Computed values

When ZnLuAsO (space group P4/nmm, tetragonal) is calculated with r2SCAN, the total magnetic moment per atom is 0.00 μB per atom.
We ran r2SCAN on orthorhombic AlNbTi2 and found that its B0 is 134 GPa.
We ran HSE06 on SnCaF4 (space group P4/mmm, tetragonal) and found that its theoretical minimum direct band gap is 5.04 eV and its bandgap calculated with spin–orbit coupling (SOC) is 4.51 eV.
When Ga2FeZr6 (space group P-62m, hexagonal) is calculated with r2SCAN, the largest atomic magnetic moment is 1.37 Bohr magnetons, the saturation magnetisation μ_0M_s is 0.00 T, the absolute value of the spin polarization at EF is 0.00 % and the energy by which FM order is favored over the best competing order is -11 meV per magnetic atom.
We ran r2SCAN+rVV10 on In4NiMg (space group P4/mmm, tetragonal) and found that its total magnetic moment per atom is 0.00 μB per atom.
When K2SbO6P (space group Pnma, orthorhombic) is calculated with r2SCAN, the r2SCAN electronic dielectric constant is 2.60.
When the (3 1 0) face of Bi2OF4 (space group C2/c, monoclinic) is calculated with r2SCAN+rVV10, the surface energy σ is 0.56 J/m².
When Zr4Co4Ge7 (space group I4/mmm) is calculated with PBEsol, the mass density is 8.30 g cm⁻³, the signed distance to the hull of all other phases (positive above) is -28 meV per atom and the DOS at the Fermi level is 0.52 per eV per atom.